{"formula": "BaYLi2", "sg": "P4/mmm", "xc": "r2SCAN+SOC", "mean atomic volume [Å³/atom]": 33.2}
{"formula": "Ta5Ru", "sg": "Cmmm", "xc": "DFT-HSE06", "mean atomic volume [Å³/atom]": 17.1}
{"formula": "tetragonal zinc tantalum nitride ZnTaN2", "sg": "P4/mmm, tetragonal", "xc": "DFT-r2SCAN", "mean atomic volume [Å³/atom]": 10.3}
{"formula": "rhombohedral InBP2", "sg": "R3m, rhombohedral", "case": "+2.4% uniaxial strain along [1-100]", "xc": "DFT-r2SCAN", "mean atomic volume [Å³/atom]": 18.5}
{"formula": "trigonal ordered In0.5Al1.5NAs", "sg": "P3m1, trigonal", "xc": "SOGGA", "mean atomic volume [Å³/atom]": 17.4}
{"formula": "cubic Cs2TeI6", "sg": "Fm-3m, cubic", "xc": "OFR2", "mean atomic volume [Å³/atom]": 43.7}
{"formula": "rhombohedral silver indium tin antimonide Ag2InSnSb2", "sg": "R3m, rhombohedral", "xc": "optB88-vdW", "mean atomic volume [Å³/atom]": 26.4}
{"formula": "ScY2LuO6", "sg": "P3m1", "xc": "MACE-MPA-0 (machine-learned potential)", "mean atomic volume [Å³/atom]": 13.0}
{"formula": "tetragonal LaPtGe2Si", "sg": "I4mm, tetragonal", "xc": "OFR2", "mean atomic volume [Å³/atom]": 19.3}
{"formula": "orthorhombic intermetallic VRuPtPd", "sg": "Pmmm, orthorhombic", "xc": "DFT-HSE06", "mean atomic volume [Å³/atom]": 13.8}
{"formula": "trigonal ordered Sn0.25Si0.75O2", "sg": "P3, trigonal", "xc": "DFT-PBEsol", "mean atomic volume [Å³/atom]": 17.5}
{"formula": "IrNiSi", "sg": "P42/mmc", "xc": "MACE-MPA-0 (machine-learned potential)", "mean atomic volume [Å³/atom]": 13.8}